Simulation summary

When the LaSn₃–SiGe(110) interface is calculated with r²SCAN with HSE06 band edges (remark: this method failed its lab check), the electron barrier is 0.58 eV and the hole barrier is 0.46 eV.

We ran r²SCAN+rVV10 with HSE06 band edges on the cubic LuMg(110)/orthorhombic GeS(001) interface (remark: this method failed a lab check: a barrier's change between two metals on one substrate) and found that its electron barrier is 1.04 eV and its hole barrier is 0.65 eV.